Within revPBE, lead titanium tin oxide (Pb₃Ti₂SnO₉) [P4/mmm] (remark: doubtful) is found to have a hole effective mass (harmonic mean over directions) of 0.525 m0.
Within DFT (LDA), SnO [Cmc21] (at 6 GPa) (remark: doubtful) is found to have a hole effective mass (harmonic mean over directions) of 0.840 m0.
ordered Ge₀.₅Si₀.₅O₂ [P2₁] (fixed SnSiO₄ cell) was studied in DFT-PBE (remark: doubtful), where its hole effective mass (harmonic mean over directions) equals 3.422 m0.
Within DFT-PBE, Y2Ga3Al3N8 [Pm] is found to have a hole effective mass (harmonic mean over directions) of 1.757 m0.
Within MS2, K₂Sb₄S₇ [C2/c] (remark: doubtful) is found to have a hole effective mass (harmonic mean over directions) of 2.191 m0.
ScInAl2N4 [P1] (P1 order with 67% unlike pairs) was studied in MS2 (remark: doubtful), where its hole effective mass (harmonic mean over directions) equals 1.195 m0.
Within DFT (LDA), ordered GaTe₀.₅Se₀.₂₅S₀.₂₅ [P3m1] (remark: doubtful: the gap is so narrow that the bands may be inverted) is found to have a hole effective mass (harmonic mean over directions) of 0.206 m0.
zinc-blende SnC [F4̄3m] was studied in DFT (LDA), where its hole effective mass (harmonic mean over directions) equals 0.187 m0.
Within DFT-r2SCAN, ScGaGeSiO₇ [P1] (biaxially strained by -3% in the (001) plane, cell otherwise fixed) is found to have a hole effective mass (harmonic mean over directions) of 1.692 m0, an elastic strain energy of 23.71 meV/atom and an average of the two in-plane principal stresses (tension taken as positive) of -11.78 GPa.
Sc2In3AlN6 [Cm] was studied in DFT (LDA), where its hole effective mass (harmonic mean over directions) equals 0.540 m0.
Within PBE+U, a 2D form of cadmium manganese chloride (CdMnCl₄) (uniaxial strain of +1% in the sheet plane, transverse to the shortest primitive vector) (remark: doubtful) is found to have a hole effective mass (harmonic mean over directions) of 1.114 m0.
Within LAK, ordered Ba₀.₅Ca₀.₅FBr [R3m] is found to have a hole effective mass (harmonic mean over directions) of 1.868 m0.